DFT results

[r2SCAN+rVV10] monoclinic GePtS4 (C2/m): occupied S 3p band center relative to the valence band maximum = -2.97 eV
[r²SCAN] monoclinic Pd4Sc3Zn2 (C2/m): first-neighbor distance r(Pd–Zn) = 2.57 angstrom, first-neighbor distance r(Sc–Pd) = 2.74 angstrom
[r²SCAN] Mn2Al3 (P-1): magnetic moment = 0.0 μB per atom
[r²SCAN] tetragonal Cu3GaPt4 (I4/mmm): first-neighbor distance r(Pt–Cu) = 2.63 angstrom, first-neighbor distance r(Pt–Ga) = 2.63 angstrom
[r2SCAN+rVV10] C9H7N5 (P-1): C11 = 20.7 GPa, C12 = 10.9 GPa, C13 = 10.6 GPa, C22 = 25.1 GPa, C23 = 9.9 GPa, C33 = 19.7 GPa
[r²SCAN] monoclinic EuKO8W2 (C2/c): maximum spin moment within an atomic sphere = 5.92 μ_B
[r²SCAN] tetragonal HfO8Zr3 (I-42m): C11 = 478 GPa, C12 = 132 GPa, C13 = 64.0 GPa, C33 = 300 GPa, C44 = 23.1 GPa, C66 = 70.1 GPa
[r²SCAN] Sc3Pd2Ge4 (C2/m): elastic shear modulus = 50.8 GPa, Young's modulus of elasticity = 132 GPa, Poisson ratio (ν) = 0.30, theoretical density = 6.58 g/cc, modulus of hydrostatic compression = 109 GPa, universal anisotropic index = 0.96